Simulation summary

BEEF-vdW gives HfZnAl2 [I4/mmm] (on the lattice of TaZnAl2) a resistivity times mean free path, ρλ (in the basal plane) of 9.704 10⁻¹⁶ Ω m² and a resistivity times mean free path, ρλ (along c) of 9.190 10⁻¹⁶ Ω m².

DFT (PBEsol) predicts that Pt2Cu [#139] has a resistivity times mean free path, ρλ (in the basal plane) of 4.871 10⁻¹⁶ Ω m² and a resistivity times mean free path, ρλ (along c) of 7.430 10⁻¹⁶ Ω m².

r2SCAN meta-GGA predicts that Ta2AuAl [#123] has a resistivity times mean free path, ρλ (in the basal plane) of 9.435 10⁻¹⁶ Ω m² and a resistivity times mean free path, ρλ (along c) of 44.59 10⁻¹⁶ Ω m².

r2SCAN meta-GGA gives Hf2Sb [#139] a resistivity times mean free path, ρλ (in the basal plane) of 18.65 10⁻¹⁶ Ω m² and a resistivity times mean free path, ρλ (along c) of 10.52 10⁻¹⁶ Ω m².

DFT (PBEsol) gives Y2Ir3Cu [#166] a resistivity times mean free path, ρλ (in the basal plane) of 11.70 10⁻¹⁶ Ω m², a resistivity times mean free path, ρλ (along c) of 12.08 10⁻¹⁶ Ω m², a Poisson's ratio (Hill average) of 0.327, a longitudinal speed of sound in a polycrystal of 4.635 km/s, a transverse speed of sound in a polycrystal of 2.352 km/s and an elastic Debye temperature of 305.1 K.

r2SCAN meta-GGA predicts that IrCu [I41/amd] has a resistivity times mean free path, ρλ (in the basal plane) of 8.570 10⁻¹⁶ Ω m² and a resistivity times mean free path, ρλ (along c) of 10.59 10⁻¹⁶ Ω m².

r2SCAN meta-GGA predicts that MgNbGa2 [#123] has a resistivity times mean free path, ρλ (in the basal plane) of 12.33 10⁻¹⁶ Ω m² and a resistivity times mean free path, ρλ (along c) of 9.056 10⁻¹⁶ Ω m².

DFT (PBEsol) gives LaRu2GeAs [#107] a resistivity times mean free path, ρλ (in the basal plane) of 25.48 10⁻¹⁶ Ω m², a resistivity times mean free path, ρλ (along c) of 9.259 10⁻¹⁶ Ω m², a Poisson's ratio (Hill average) of 0.264, a longitudinal speed of sound in a polycrystal of 5.168 km/s, a transverse speed of sound in a polycrystal of 2.925 km/s and an elastic Debye temperature of 368.1 K.

DFT (PBEsol) gives CdAg [I41/amd] (on the lattice of AuAg) a resistivity times mean free path, ρλ (in the basal plane) of 8.296 10⁻¹⁶ Ω m² and a resistivity times mean free path, ρλ (along c) of 7.912 10⁻¹⁶ Ω m².

r2SCAN meta-GGA gives Mg2TiAl [#123] (same cell size and shape as Mg2TiSn) a resistivity times mean free path, ρλ (in the basal plane) of 15.64 10⁻¹⁶ Ω m² and a resistivity times mean free path, ρλ (along c) of 19.86 10⁻¹⁶ Ω m².

DFT (PBEsol) predicts that Ni2CuAl2 [#156] has a resistivity times mean free path, ρλ (in the basal plane) of 7.122 10⁻¹⁶ Ω m², a resistivity times mean free path, ρλ (along c) of 11.51 10⁻¹⁶ Ω m², a Poisson's ratio (Hill average) of 0.328, a longitudinal speed of sound in a polycrystal of 6.096 km/s, a transverse speed of sound in a polycrystal of 3.087 km/s and an elastic Debye temperature of 438.3 K.

AM05 predicts that rock-salt TiC [Fm-3m] (+1.5% uniaxial strain along [001]) has a resistivity times mean free path, ρλ (in the basal plane) of 23.33 10⁻¹⁶ Ω m², a resistivity times mean free path, ρλ (along c) of 23.03 10⁻¹⁶ Ω m², an energy relative to the unstrained cell of 3.172 meV/atom and a uniaxial stress, positive in tension of 6.954 GPa.

vdW-DF2 gives fcc Ir ((111)-plane biaxial strain: +1.6%) a resistivity times mean free path, ρλ (in the basal plane) of 3.908 10⁻¹⁶ Ω m², a resistivity times mean free path, ρλ (along c) of 4.102 10⁻¹⁶ Ω m², an energy relative to the unstrained cell of 13.19 meV/atom and a mean in-plane stress, positive in tension of 8.122 GPa.

DFT (PBEsol) gives LaCu3Si [#99] a resistivity times mean free path, ρλ (in the basal plane) of 14.36 10⁻¹⁶ Ω m², a resistivity times mean free path, ρλ (along c) of 9.497 10⁻¹⁶ Ω m², a Poisson's ratio (Hill average) of 0.329, a longitudinal speed of sound in a polycrystal of 4.762 km/s, a transverse speed of sound in a polycrystal of 2.403 km/s and an elastic Debye temperature of 313.6 K.

r2SCAN meta-GGA predicts that Ba2Ag [#139] has a resistivity times mean free path, ρλ (in the basal plane) of 19.18 10⁻¹⁶ Ω m² and a resistivity times mean free path, ρλ (along c) of 25.94 10⁻¹⁶ Ω m².

r2SCAN meta-GGA predicts that MgScHf [I4mm] has a resistivity times mean free path, ρλ (in the basal plane) of 17.41 10⁻¹⁶ Ω m² and a resistivity times mean free path, ρλ (along c) of 71.76 10⁻¹⁶ Ω m².

r²SCAN+rVV10 gives face-centered cubic Au ((111)-plane biaxial strain: -1.5%) a resistivity times mean free path, ρλ (in the basal plane) of 8.346 10⁻¹⁶ Ω m², a resistivity times mean free path, ρλ (along c) of 8.564 10⁻¹⁶ Ω m² and a mean in-plane stress, positive in tension of -2.495 GPa.

DFT (PBEsol) gives Au3ZnAl2 [#123] a resistivity times mean free path, ρλ (in the basal plane) of 9.650 10⁻¹⁶ Ω m², a resistivity times mean free path, ρλ (along c) of 14.84 10⁻¹⁶ Ω m², a Poisson's ratio (Hill average) of 0.414, a longitudinal speed of sound in a polycrystal of 3.674 km/s, a transverse speed of sound in a polycrystal of 1.405 km/s and an elastic Debye temperature of 189.2 K.

DFT (PBEsol) predicts that Y2AgCu3 [#99] has a resistivity times mean free path, ρλ (in the basal plane) of 12.97 10⁻¹⁶ Ω m², a resistivity times mean free path, ρλ (along c) of 23.03 10⁻¹⁶ Ω m², a Poisson's ratio (Hill average) of 0.364, a longitudinal speed of sound in a polycrystal of 4.176 km/s, a transverse speed of sound in a polycrystal of 1.933 km/s and an elastic Debye temperature of 247.9 K.

r²SCAN+rVV10 predicts that TiZrNi [#107] has a resistivity times mean free path, ρλ (in the basal plane) of 9.917 10⁻¹⁶ Ω m² and a resistivity times mean free path, ρλ (along c) of 13.12 10⁻¹⁶ Ω m².

DFT (PBEsol) gives NbTa4 [I4/mmm] a resistivity times mean free path, ρλ (in the basal plane) of 4.239 10⁻¹⁶ Ω m², a resistivity times mean free path, ρλ (along c) of 4.999 10⁻¹⁶ Ω m², a Poisson's ratio (Hill average) of 0.364, a longitudinal speed of sound in a polycrystal of 4.294 km/s, a transverse speed of sound in a polycrystal of 1.983 km/s and an elastic Debye temperature of 255.6 K.

r2SCAN meta-GGA gives ScW [P4/nmm] a resistivity times mean free path, ρλ (in the basal plane) of 12.98 10⁻¹⁶ Ω m² and a resistivity times mean free path, ρλ (along c) of 35.36 10⁻¹⁶ Ω m².

r2SCAN meta-GGA predicts that MgPd2Zn [#123] has a resistivity times mean free path, ρλ (in the basal plane) of 14.53 10⁻¹⁶ Ω m² and a resistivity times mean free path, ρλ (along c) of 8.557 10⁻¹⁶ Ω m².

r2SCAN meta-GGA gives WCu2Ag [#123] (same cell size and shape as WPd2Ag) a resistivity times mean free path, ρλ (in the basal plane) of 9.457 10⁻¹⁶ Ω m² and a resistivity times mean free path, ρλ (along c) of 17.78 10⁻¹⁶ Ω m².